YAg₂ (space group P6/mmm) was studied in GGA-PBEsol, where its θD from elastic constants equals 208.0 K.